{"compound": "BaSr3Zr4O12", "space_group": "Pm", "system": "Nb substituting for Zr (site 1 of 2), 1 in 8", "method": "DFT-PBEsol", "computed largest energy gap near the Fermi level [eV]": 3.228, "computed electronic gap between occupied and empty levels [eV]": 0.000}
{"compound": "half-Heusler TaCoSn", "system": "(110) facet, 6.2 Å film", "method": "DFT-PBEsol", "surface energy γ [J/m²]": 2.49}
{"compound": "pyrite-type FeTe2", "system": "(001) facet, 9.3 Å film", "method": "HISS", "computed bandgap [eV]": 1.92, "measured": "bulk FeTe2 (marcasite, Pnnm): band gap = 0.92 eV (polycrystal, thermal gap, from data above 600 K)"}
{"compound": "MnFe4PtNi2", "space_group": "Cm", "system": "(010) facet, 5.4 Å film", "method": "DFT-PBEsol", "surface energy γ [J/m²]": 2.40}
{"compound": "Ti6VFe2Pt3N3", "space_group": "C2/m", "method": "DFT-r2SCAN", "spin polarization near EF [%]": 8.83, "max. atomic spin moment ms [Bohr magnetons]": 2.525, "energy of mixing ΔE_mix (reference states: Ti2VPtN and Ti2FePtN, both in space group P4/mmm) [meV per atom]": -1.620}
{"compound": "CoCu3Al5", "space_group": "I-4m2", "method": "DFT-PBEsol", "unit-cell parameter a [angstrom]": 3.981, "length of lattice vector c [angstrom]": 17.05, "volumetric mass density [g/cm^3]": 4.728, "average nearest-neighbour interatomic distance [angstrom]": 2.411, "shortest interatomic distance [angstrom]": 2.399}
{"compound": "NiCu5", "space_group": "C2/m", "system": "(100) facet, 11.3 Å film", "method": "MACE-MPA-0 (machine-learned potential)", "surface energy γ [J/m²]": 1.58}
{"compound": "TiMo5Al2", "space_group": "P-4m2", "system": "Al-site Ge (GeAl), 1 in 8", "method": "DFT-HSE06", "mean density of states in a window of roughly ±0.4 eV centred on EF [states/eV per atom]": 0.397}
{"compound": "Sc4Pd2CuGa", "space_group": "R-3m", "system": "Ga-site Ge (GeGa), 1 in 4", "method": "DFT-HSE06", "mean density of states in a window of roughly ±0.4 eV centred on EF [states/eV per atom]": 0.493}
{"compound": "YLuNb2O8", "space_group": "P2", "system": "neutral Nb vacancy (site 2 of 2), 24-atom cell", "method": "PBEsol+SOC", "net spin magnetization integrated over the cell [Bohr magnetons]": 4.992, "max. atomic spin moment ms [Bohr magnetons]": 0.900, "max. abs. orbital moment on a single atom [Bohr magnetons]": 0.020}
{"compound": "VMn3Te8", "system": "neutral V-on-Te antisite (next to 3 Mn) in a sheet, 36-atom cell", "method": "r²SCAN+rVV10", "remark": "doubtful: the moment doesn't fit the electron count, so bands are partly filled on this k-mesh", "net spin magnetization integrated over the cell [Bohr magnetons]": 37.38, "max. atomic spin moment ms [Bohr magnetons]": 3.886}
{"compound": "Co2Cu2Al", "space_group": "R-3m", "system": "(10-11) facet, 4.4 Å film", "method": "DFT-HSE06", "total magnetic moment per atom [μ_B/atom]": 0.76}
{"compound": "Ca2MnI6", "system": "Mn-site Co (CoMn) in a sheet, 1 in 4", "method": "r²SCAN+rVV10", "E_vac − E_CBM [eV]": 4.99}
{"compound": "baddeleyite (ZrO2)", "system": "Zr-site Sb (SbZr), 1 in 16", "method": "DFT-r2SCAN", "substitution energy [eV]": 8.08}
{"compound": "Rh2Cu", "space_group": "P-3m1", "system": "neutral antisite Cu on the Rh sublattice (CuRh), 27-atom cell, Rh-rich", "method": "MACE-MPA-0 (machine-learned potential)", "E_f [eV]": -0.19}
{"compound": "Ba2MgGa4Al3", "space_group": "C222", "system": "Ga-site Pb (PbGa) (site 3 of 3), 1 in 12", "method": "DFT-r2SCAN", "substitution energy [eV]": 0.10}
{"compound": "BaCoSi", "space_group": "P4/nmm", "system": "neutral interstitial Ba (Ba_i), 24-atom cell", "method": "TM", "remark": "doubtful", "net spin magnetization integrated over the cell [Bohr magnetons]": 0.011}
{"compound": "Bi2WO6", "space_group": "Aea2", "system": "W-site Mo (MoW), 1 in 4", "method": "DFT-r2SCAN", "remark": "doubtful: two programs disagree under PBEsol", "substitution energy [eV]": 0.92}
{"compound": "V6W", "space_group": "P-1", "method": "DFT-r2SCAN", "mean density of states in a window of roughly ±0.4 eV centred on EF [states/eV per atom]": 1.411}
{"compound": "AgSn5Sb4", "space_group": "Fmmm", "system": "In substituting for Sn (next to 1 Ag and 5 Sb), 1 in 15", "method": "PET-OMAD-S (machine-learned potential)", "substitution energy [eV]": 0.07}
{"compound": "LiBa2RuO6", "space_group": "Fm-3m", "system": "(110) facet, 11.3 Å film", "method": "HISS", "max. atomic spin moment ms [Bohr magnetons]": 0.557}
{"compound": "normal spinel MgAl2O4", "system": "O-site Se (SeO), 12.5% Se", "method": "DD-r²SCANH", "computed largest energy gap near the Fermi level [eV]": 5.429, "computed electronic gap between occupied and empty levels [eV]": 5.429}
{"compound": "zinc-blende ZnS", "space_group": "F-43m", "system": "Sn substituting for Zn, 1 in 16", "method": "DFT-r2SCAN", "computed largest energy gap near the Fermi level [eV]": 1.469, "computed electronic gap between occupied and empty levels [eV]": 1.469, "measured": "undoped ZnS (sphalerite, F-43m): band gap = 3.6 eV (at Γ)"}
{"compound": "AgCu2Al", "space_group": "Pmmn", "method": "r²SCAN+rVV10", "mean density of states in a window of roughly ±0.2 eV centred on EF [states/eV per atom]": 0.314}